Calculated properties

According to PBE, the (11-20) surface of LiCuS in P63/mmc (9.7 Å film) has a surface formation energy of 0.46 J m-2.

According to PBEsol, a (010) slab of orthorhombic TiTaSi₄ in Amm2 (d_slab = 7.1 Å) has a surface formation energy of 2.02 J m-2.

According to PBEsol, a (100) slab of tetragonal ordered Si₂.₅Ge₁.₅C in I-4m2 (d_slab = 3.6 Å) has a surface formation energy of 0.92 J m-2.

According to PBE, a (110) slab of tetragonal TaRe₂ in I4/mmm (d_slab = 6.7 Å) (remark: doubtful: it includes the strain energy of another functional's geometry) has a surface formation energy of 2.82 J m-2.

At the PBEsol level, the (11-20) surface of ZrMoN2 in P-6m2 (6.0 Å film) shows a surface formation energy of 1.93 J m-2.

According to PBE, a (11-20) slab of rhombohedral CoAuTl₂Al₂ in R-3m (d_slab = 4.2 Å) has a surface formation energy of 0.81 J m-2.

According to PET-OMAD-S (machine-learned potential), a (100) slab of tetragonal InGa₂As₃ in I-4m2 (d_slab = 4.2 Å) has a surface formation energy of 0.51 J m-2.

At the PBE level, the (100) surface of ZrO2 in P42/nmc (7.2 Å film) (remark: doubtful: it includes the strain energy of another functional's geometry) shows a surface formation energy of 0.88 J m-2. As measured, ZrO2 (tetragonal, P42/nmc) has a mean surface energy of 0.9 J/m² (nanostructure, surface enthalpy, nanocrystalline samples, area from XRD crystallite size, oxide melt solution calorimetry).

At the PET-MAD-S 1.6 (machine-learned potential) level, a (110) slab of tetragonal SiTe₂ in I-42d (d_slab = 6.7 Å) shows a surface formation energy of 0.44 J m-2.

According to PBE, a (110) slab of tetragonal CrSi₂ in I4/mmm (d_slab = 4.3 Å) (remark: doubtful: it includes the strain energy of another functional's geometry) has a surface formation energy of 1.92 J m-2.

According to LDA, a (110) slab of cubic NiSiAs in F-43m (d_slab = 7.9 Å) has a surface formation energy of 0.86 J m-2.

According to PET-MAD-S 1.6 (machine-learned potential), a (010) slab of orthorhombic ordered In₀.₅Ga₀.₅N in Pmc2₁ (d_slab = 5.8 Å) has a surface formation energy of 1.47 J m-2.

According to PET-OMat-S (machine-learned potential), the (10-10) surface of Hf3CN2 in P-3m1 (11.0 Å film) has a surface formation energy of 2.53 J m-2.

At the PET-MAD-S 1.6 (machine-learned potential) level, a (100) slab of tetragonal BaCdSbF in P4/nmm (d_slab = 7.0 Å) shows a surface formation energy of 0.59 J m-2.

At the PBEsol level, a (010) slab of o-HfO₂ in Pca2₁ (d_slab = 15.0 Å) shows a surface formation energy of 2.01 J m-2.

According to EAM (force field), a (111) slab of face-centered cubic Ru (d_slab = 8.7 Å) has a surface formation energy of 2.67 J m-2.

At the PBE level, a (110) slab of cubic Li₂CuGe in F-43m (d_slab = 8.5 Å) shows a surface formation energy of 0.88 J m-2.

According to PBEsol, a (100) slab of orthorhombic Cd₂ZnS₂Se in Imm2 (d_slab = 8.1 Å) has a surface formation energy of 0.41 J m-2.

According to PET-OMat-S (machine-learned potential), a (100) slab of orthorhombic NiGe in Pnma (d_slab = 5.4 Å) has a surface formation energy of 1.52 J m-2.

At the LDA level, a (110) slab of tetragonal Pb₃S₂Se in I4/mmm (d_slab = 6.0 Å) (remark: doubtful: it includes the strain energy of another functional's geometry) shows a surface formation energy of 0.24 J m-2.

At the PBE level, a (110) slab of orthorhombic ZrSi₂ in Fddd (d_slab = 11.0 Å) shows a surface formation energy of 1.97 J m-2.

At the revPBE level, a (111) slab of Mo (d_slab = 5.5 Å) (remark: doubtful: it includes the strain energy of another functional's geometry) shows a surface formation energy of 3.11 J m-2. When Mo (Im-3m) is measured, the mean surface energy is 1.96 J/m² (at melting point).

According to PBE, a (010) slab of orthorhombic SrF₂ in Pnma (d_slab = 3.8 Å) (remark: doubtful: it includes the strain energy of another functional's geometry) has a surface formation energy of 0.38 J m-2. Experimentally, SrF2 (fluorite, Fm-3m) has a surface energy of 0.356 J/m² (controlled cleavage).

According to PBEsol, a (11-20) slab of rhombohedral CuCrS₂ in R3m (d_slab = 6.9 Å) has a surface formation energy of 0.75 J m-2.

At the MACE-MPA-0 (machine-learned potential) level, a (110) slab of monoclinic Ni₃Sn₄ in C2/m (d_slab = 3.9 Å) shows a surface formation energy of 0.98 J m-2.

According to r2SCAN, a (100) slab of tetragonal CaPd₂Si₂ in I4/mmm (d_slab = 4.2 Å) (remark: doubtful: it includes the strain energy of another functional's geometry) has a surface formation energy of 1.26 J m-2.

According to PBEsol, the (100) surface of Ta2Mo2CN in I-4m2 (4.3 Å film) has a surface formation energy of 2.32 J m-2.

According to PBE, a (001) slab of B33 ZrNi in Cmcm (d_slab = 12.2 Å) has a surface formation energy of 1.85 J m-2.

At the PET-OMat-S (machine-learned potential) level, a (010) slab of monoclinic ordered Cd₀.₆Zn₀.₄S in Cm (d_slab = 5.9 Å) shows a surface formation energy of 0.38 J m-2.

According to PET-MAD-S 1.6 (machine-learned potential), a (110) slab of tetragonal Ta₂W₂TiC₅ in I4/mmm (d_slab = 4.4 Å) has a surface formation energy of 1.45 J m-2.

At the MACE-MPA-0 (machine-learned potential) level, a (110) slab of cubic CsKMnH₆ in F-43m (d_slab = 6.0 Å) shows a surface formation energy of 0.24 J m-2.

At the PBEsol level, a (11-20) slab of rhombohedral ordered Mg₀.₅Cd₀.₂₅Zn₀.₂₅S in R-3m (d_slab = 9.2 Å) shows a surface formation energy of 0.83 J m-2.